DFT results

formula, system, functional, remark, result
amorphous SiO2 film surface with an areal OH density of 4.1/nm², "HfCl4 adsorbed on a full inhibitor layer of pivalic acid (bound by tBuCOOH + OH* → C5H9O2* + H2O; 2.8 per nm²), simulation cell cross-section 1.45 nm²", transition-state theory on r2SCAN+rVV10, not checked against measurements; one patch of a glass that a learned potential made; the slab has a lower form; with estimated vibrations, Arrhenius activation energy of molecular desorption (250 °C) 1.11 eV; log10 of the prefactor of molecular desorption in s⁻¹ (250 °C) 17.9; log10 of the rate constant of molecular desorption in s⁻¹ (150 °C) 4.6; log10 of the rate constant of molecular desorption in s⁻¹ (250 °C) 7.2; log10 of the rate constant of molecular desorption in s⁻¹ (350 °C) 8.9
amorphous Si3N4 with 4.3 NH2 and 4.3 NH per nm², "trimethylamine adsorbed, 1.16 nm² cell", transition-state theory on optB88-vdW//r2SCAN+rVV10, not checked against measurements; one patch of a glass that a learned potential made; the slab has a lower form, Arrhenius activation energy of molecular desorption (250 °C) 0.54 eV; log10 of the rate constant of molecular desorption in s⁻¹ (150 °C) 9.3; log10 of the rate constant of molecular desorption in s⁻¹ (250 °C) 10.6; log10 of the rate constant of molecular desorption in s⁻¹ (350 °C) 11.4; log10 of the rate constant of molecular desorption in s⁻¹ (450 °C) 12.0